Relaxed structures from a DFT study of SiH3SiH2 adsorbed on Si-terminated NiSi2(111) precovered with 15.6 Ni per nm²

They can include metastable forms and reference structures, such as a clean host or a free molecule. Learned potentials proposed many of the starting structures, and made any amorphous part.

A slab (H5Ni54Si74), relaxed in rev-vdW-DF2 with the first 54 atoms held:
133
Lattice="11.5344 0 0 -5.7672 9.9891 0 0 0 30" pbc="T T F"
Si 0 2.22 6
Si 3.845 2.22 6
Si 7.69 2.22 6
Si -1.922 5.55 6
Si 1.922 5.55 6
Si 5.767 5.55 6
Si -3.845 8.879 6
Si 0 8.879 6
Si 3.845 8.879 6
Ni 1.922 1.11 6.785
Ni 5.767 1.11 6.785
Ni 9.612 1.11 6.785
Ni 0 4.44 6.785
Ni 3.845 4.44 6.785
Ni 7.69 4.44 6.785
Ni -1.922 7.769 6.785
Ni 1.922 7.769 6.785
Ni 5.767 7.769 6.785
Si 0 0 7.57
Si 3.845 0 7.57
Si 7.69 0 7.57
Si -1.922 3.33 7.57
Si 1.922 3.33 7.57
Si 5.767 3.33 7.57
Si -3.845 6.659 7.57
Si 0 6.659 7.57
Si 3.845 6.659 7.57
Si 1.922 1.11 9.139
Si 5.767 1.11 9.139
Si 9.612 1.11 9.139
Si 0 4.44 9.139
Si 3.845 4.44 9.139
Si 7.69 4.44 9.139
Si -1.922 7.769 9.139
Si 1.922 7.769 9.139
Si 5.767 7.769 9.139
Ni 0 0 9.924
Ni 3.845 0 9.924
Ni 7.69 0 9.924
Ni -1.922 3.33 9.924
Ni 1.922 3.33 9.924
Ni 5.767 3.33 9.924
Ni -3.845 6.659 9.924
Ni 0 6.659 9.924
Ni 3.845 6.659 9.924
Si 0 2.22 10.709
Si 3.845 2.22 10.709
Si 7.69 2.22 10.709
Si -1.922 5.55 10.709
Si 1.922 5.55 10.709
Si 5.767 5.55 10.709
Si -3.845 8.879 10.709
Si 0 8.879 10.709
Si 3.845 8.879 10.709
Si 1.932 3.311 12.278
Si 5.783 3.323 12.291
Si 9.619 3.315 12.279
Si -3.843 6.655 12.279
Si 0.002 6.654 12.278
Si 3.849 6.651 12.281
Si -1.901 9.985 12.288
Si 1.939 9.982 12.286
Si 5.774 9.974 12.288
Ni 0.01 2.206 13.037
Ni 3.858 2.216 13.044
Ni -1.929 5.54 13.027
Ni 1.927 5.531 13.028
Ni -3.826 8.871 13.037
Ni 0.026 8.874 13.046
Ni 7.705 2.204 13.054
Ni 5.772 5.554 13.055
Ni 3.852 8.86 13.064
Si 1.939 1.106 13.927
Si 5.771 1.11 13.94
Si 9.63 1.105 13.933
Si -0.026 4.42 13.909
Si 3.866 4.421 13.926
Si 7.695 4.414 13.917
Si -1.893 7.759 13.91
Si 1.93 7.752 13.938
Si 5.78 7.774 13.944
Si 1.896 5.472 15.308
Si 0.027 2.221 15.386
Si 3.843 2.196 15.413
Si 7.701 2.178 15.418
Si -1.954 5.534 15.357
Si 5.837 5.54 15.393
Si -3.804 8.868 15.358
Si 0.019 8.905 15.392
Si 3.827 8.916 15.413
Ni 1.928 1.091 16.174
Ni 5.755 1.11 16.192
Ni 9.666 1.095 16.189
Ni -0.041 4.438 16.171
Ni 3.909 4.422 16.188
Ni 7.681 4.398 16.17
Ni -1.857 7.744 16.151
Ni 1.922 7.718 16.212
Ni 5.76 7.798 16.208
Si 3.791 6.589 16.988
Ni 1.872 5.422 17.494
Ni -3.771 8.87 17.548
Ni 7.697 2.166 17.638
Ni 0.031 2.273 17.612
Ni -1.93 5.512 17.564
Ni 0.125 8.887 17.623
Ni 3.86 2.289 17.662
Ni 5.767 5.649 17.651
Ni 3.882 8.774 17.689
Si -0.011 6.662 17.784
Si 0.048 0.028 17.974
Si 3.916 0.012 18.107
Si 9.607 3.301 18.175
Si 5.759 3.379 18.185
Si -3.778 6.659 18.199
Si 1.936 3.278 18.319
Si 1.985 9.911 18.385
Ni 1.958 1.059 18.714
Ni 5.802 1.117 18.735
Ni 9.667 1.073 18.704
Ni 7.693 4.433 18.69
Ni -1.85 7.772 18.665
Ni -0.008 4.486 18.808
Ni 3.769 4.64 18.86
Ni 2.094 7.514 18.898
Ni 6.043 7.942 18.956
Si 4.243 6.82 19.412
Si 1.657 5.513 19.96
H 4.321 5.299 20.208
H 0.045 5.025 20.283
H 1.427 7.197 20.288
H 5.433 7.481 20.387
H 2.116 5.184 21.34

A slab (H5Ni54Si74), relaxed in rev-vdW-DF2 with the first 54 atoms held:
133
Lattice="11.5344 0 0 -5.7672 9.9891 0 0 0 30" pbc="T T F"
Si 0 2.22 6
Si 3.845 2.22 6
Si 7.69 2.22 6
Si -1.922 5.55 6
Si 1.922 5.55 6
Si 5.767 5.55 6
Si -3.845 8.879 6
Si 0 8.879 6
Si 3.845 8.879 6
Ni 1.922 1.11 6.785
Ni 5.767 1.11 6.785
Ni 9.612 1.11 6.785
Ni 0 4.44 6.785
Ni 3.845 4.44 6.785
Ni 7.69 4.44 6.785
Ni -1.922 7.769 6.785
Ni 1.922 7.769 6.785
Ni 5.767 7.769 6.785
Si 0 0 7.57
Si 3.845 0 7.57
Si 7.69 0 7.57
Si -1.922 3.33 7.57
Si 1.922 3.33 7.57
Si 5.767 3.33 7.57
Si -3.845 6.659 7.57
Si 0 6.659 7.57
Si 3.845 6.659 7.57
Si 1.922 1.11 9.139
Si 5.767 1.11 9.139
Si 9.612 1.11 9.139
Si 0 4.44 9.139
Si 3.845 4.44 9.139
Si 7.69 4.44 9.139
Si -1.922 7.769 9.139
Si 1.922 7.769 9.139
Si 5.767 7.769 9.139
Ni 0 0 9.924
Ni 3.845 0 9.924
Ni 7.69 0 9.924
Ni -1.922 3.33 9.924
Ni 1.922 3.33 9.924
Ni 5.767 3.33 9.924
Ni -3.845 6.659 9.924
Ni 0 6.659 9.924
Ni 3.845 6.659 9.924
Si 0 2.22 10.709
Si 3.845 2.22 10.709
Si 7.69 2.22 10.709
Si -1.922 5.55 10.709
Si 1.922 5.55 10.709
Si 5.767 5.55 10.709
Si -3.845 8.879 10.709
Si 0 8.879 10.709
Si 3.845 8.879 10.709
Si -1.91 3.324 12.279
Si 1.937 3.324 12.286
Si 5.782 3.322 12.29
Si -3.828 6.654 12.294
Si 0.014 6.653 12.283
Si 3.859 6.654 12.29
Si -5.753 9.982 12.279
Si -1.908 9.981 12.283
Si 1.934 9.98 12.286
Ni 0.007 2.21 13.038
Ni 3.861 2.206 13.04
Ni 7.71 2.214 13.041
Ni -1.897 5.539 13.04
Ni 1.933 5.547 13.04
Ni 5.779 5.541 13.043
Ni -3.829 8.884 13.04
Ni 0.008 8.868 13.038
Ni 3.864 8.877 13.043
Si 1.937 1.111 13.947
Si 5.791 1.095 13.919
Si 0.02 4.431 13.944
Si 3.85 4.426 13.923
Si 7.71 4.441 13.926
Si -1.917 7.759 13.924
Si 1.934 7.775 13.919
Si 5.793 7.763 13.927
Si 9.613 1.097 13.957
Si -0.022 2.191 15.347
Si 3.89 2.187 15.385
Si 7.696 2.242 15.384
Si -1.874 5.538 15.392
Si 5.768 5.532 15.399
Si 1.932 5.577 15.383
Si 3.884 8.849 15.384
Si -3.818 8.904 15.393
Si -0.016 8.851 15.397
Ni 1.924 1.147 16.207
Ni 5.821 1.071 16.16
Ni 9.584 1.073 16.23
Ni 0.051 4.392 16.206
Ni 3.832 4.411 16.162
Ni 7.726 4.464 16.168
Ni -1.933 7.743 16.167
Ni 1.937 7.798 16.16
Ni 5.827 7.753 16.168
Ni -0.046 2.175 17.555
Ni 3.892 2.17 17.599
Ni 7.696 2.229 17.598
Ni -1.859 5.548 17.614
Ni 5.758 5.524 17.618
Ni 1.919 5.587 17.598
Ni -0.023 8.848 17.625
Ni -3.799 8.909 17.615
Ni 3.871 8.855 17.598
Si 1.959 3.33 17.794
Si 1.939 9.981 17.999
Si -1.933 3.346 18.051
Si -3.826 6.652 18.073
Si 5.792 9.943 18.057
Si 5.779 3.32 18.262
Si 0.02 6.638 18.301
Si 3.86 6.643 18.254
Si -1.915 9.987 18.299
Ni 5.806 1.087 18.714
Ni 3.815 4.404 18.695
Ni 7.712 4.448 18.715
Ni -1.927 7.748 18.741
Ni 1.94 7.787 18.715
Ni 5.8 7.756 18.714
Ni 1.888 1.175 18.817
Ni 0.056 4.35 18.814
Ni 9.646 1.114 18.893
Si 0.159 2.296 19.893
H 8.912 0.682 20.268
H 1.592 1.605 20.359
H 0.273 3.884 20.359
Si 10.051 1.347 21.218
H 10.508 0.188 22.036
H 9.273 2.321 22.034

A slab (H5Ni54Si74), relaxed in rev-vdW-DF2 with the first 54 atoms held:
133
Lattice="11.5344 0 0 -5.7672 9.9891 0 0 0 30" pbc="T T F"
Si 0 2.22 6
Si 3.845 2.22 6
Si 7.69 2.22 6
Si -1.922 5.55 6
Si 1.922 5.55 6
Si 5.767 5.55 6
Si -3.845 8.879 6
Si 0 8.879 6
Si 3.845 8.879 6
Ni 1.922 1.11 6.785
Ni 5.767 1.11 6.785
Ni 9.612 1.11 6.785
Ni 0 4.44 6.785
Ni 3.845 4.44 6.785
Ni 7.69 4.44 6.785
Ni -1.922 7.769 6.785
Ni 1.922 7.769 6.785
Ni 5.767 7.769 6.785
Si 0 0 7.57
Si 3.845 0 7.57
Si 7.69 0 7.57
Si -1.922 3.33 7.57
Si 1.922 3.33 7.57
Si 5.767 3.33 7.57
Si -3.845 6.659 7.57
Si 0 6.659 7.57
Si 3.845 6.659 7.57
Si 1.922 1.11 9.139
Si 5.767 1.11 9.139
Si 9.612 1.11 9.139
Si 0 4.44 9.139
Si 3.845 4.44 9.139
Si 7.69 4.44 9.139
Si -1.922 7.769 9.139
Si 1.922 7.769 9.139
Si 5.767 7.769 9.139
Ni 0 0 9.924
Ni 3.845 0 9.924
Ni 7.69 0 9.924
Ni -1.922 3.33 9.924
Ni 1.922 3.33 9.924
Ni 5.767 3.33 9.924
Ni -3.845 6.659 9.924
Ni 0 6.659 9.924
Ni 3.845 6.659 9.924
Si 0 2.22 10.709
Si 3.845 2.22 10.709
Si 7.69 2.22 10.709
Si -1.922 5.55 10.709
Si 1.922 5.55 10.709
Si 5.767 5.55 10.709
Si -3.845 8.879 10.709
Si 0 8.879 10.709
Si 3.845 8.879 10.709
Si -1.907 3.329 12.287
Si 1.937 3.327 12.289
Si 5.775 3.326 12.28
Si -3.829 6.65 12.29
Si 0.014 6.651 12.287
Si 3.856 6.655 12.282
Si -5.747 9.987 12.279
Si -1.909 9.977 12.295
Si 1.929 9.986 12.278
Ni 0.016 2.211 13.042
Ni 3.861 2.214 13.047
Ni 7.695 2.22 13.035
Ni -1.903 5.548 13.05
Ni 5.774 5.539 13.04
Ni -3.837 8.87 13.046
Ni 3.859 8.884 13.021
Ni 1.939 5.551 13.051
Ni 0.019 8.863 13.051
Si 1.939 1.097 13.937
Si 5.781 1.091 13.925
Si 9.618 1.13 13.926
Si 0.009 4.427 13.929
Si 7.716 4.442 13.918
Si -1.918 7.77 13.944
Si 1.941 7.768 13.948
Si 5.785 7.756 13.929
Si 3.851 4.436 13.959
Si 3.883 8.912 15.307
Si 0.02 2.195 15.395
Si 3.869 2.209 15.39
Si 7.682 2.24 15.369
Si 5.812 5.518 15.378
Si -1.883 5.571 15.422
Si 1.888 5.551 15.39
Si 0.001 8.836 15.408
Si -3.846 8.87 15.418
Ni 1.955 1.097 16.182
Ni 5.794 1.062 16.168
Ni 9.598 1.14 16.188
Ni 0.016 4.401 16.178
Ni 3.837 4.458 16.224
Ni 7.742 4.452 16.165
Ni 5.768 7.728 16.185
Ni -1.93 7.787 16.197
Ni 1.98 7.786 16.217
Si 3.869 6.641 17.357
Ni 3.892 8.942 17.481
Ni -0.003 2.185 17.618
Ni 3.874 2.225 17.599
Ni 7.693 2.25 17.577
Ni 5.825 5.521 17.604
Ni 1.886 5.577 17.617
Ni 0.058 8.784 17.644
Ni -1.88 5.573 17.652
Ni -3.9 8.828 17.663
Si 7.682 0.007 17.827
Si -1.903 3.324 18.135
Si 1.941 3.317 18.114
Si -1.901 9.954 18.106
Si 5.774 3.308 18.248
Si -5.733 9.983 18.215
Si 7.681 6.662 18.256
Si 0.065 6.669 18.445
Ni 1.959 1.098 18.713
Ni 5.796 1.069 18.675
Ni 0.022 4.413 18.723
Ni 7.717 4.428 18.72
Ni -1.911 7.77 18.748
Ni 9.577 1.058 18.791
Ni 3.852 4.48 18.763
Ni 5.502 7.676 18.827
Ni 2.275 7.674 18.928
Si 3.991 6.323 19.994
Si 3.851 9.085 19.971
H 9.213 0.749 20.279
H 3.872 4.6 20.302
H 2.293 8.451 20.315
H 4.328 8.927 21.38
H 3.931 6.518 21.484
